Computed values

compound, symmetry, case, functional, remark, result, lab value
orthorhombic GdSc₃O₆, "Pbca, #61", -, r²SCAN, the magnetic order is undecided, net spin moment 0.00 μB/atom, -
monoclinic AgScS₂, "C2, #5", -, r²SCAN, -, calculated density 4.55 g cm⁻³; signed distance to the hull of all other phases (positive above) -8 meV/atom; cohesive energy 4.63 eV atom⁻¹, -
monoclinic CrMn₄C₂, "C2/c, #15", -, r²SCAN, -, cell volume per atom 10.4 Å³ per atom, -
Ca4IrAlSi2, I4/mcm, -, r²SCAN, -, "DOS asymmetry about the Fermi level (excess of states just below over just above) -29 %; electronic density of states N(E) just above or just below EF, whichever is smaller 0.25 per eV per atom", -
tetragonal Mn₄Ni₂As, "P4/mmm, #123", -, r²SCAN, -, ΔEf -0.22 eV atom⁻¹, -
tetragonal FeNi₃, "I4/mmm, #139", -, r²SCAN, -, calculated VBM–CBM gap 0.00 eV, -
orthorhombic FeGeTe₃, "Pca2₁, #29", -, r2SCAN+rVV10, -, calculated VBM–CBM gap 0.46 eV, -
K4CdO3, Imm2, -, DD-RSH-CAM with spin-orbit coupling, -, calculated VBM–CBM gap 4.26 eV, -
triclinic Cs₁₂Ba₆MnMo₁₁O₄₈, "P1, #1", -, r2SCAN+U, -, calculated density 4.63 g cm⁻³; signed distance to the hull of all other phases (positive above) 2 meV/atom, -
tetragonal CdIn₂SnBi₄, "I4̄2m, #121", (312)-oriented surface, r2SCAN+rVV10, -, γ_surf 0.50 J/m², -
TaFe2, Fd-3m, -, r²SCAN, -, ΔEf -0.08 eV atom⁻¹, TaFe2 (P63/mmc): formation enthalpy = -57.8 kJ/mol
Cr4NiGa3, P-4m2, -, r²SCAN, -, K0 105 GPa, -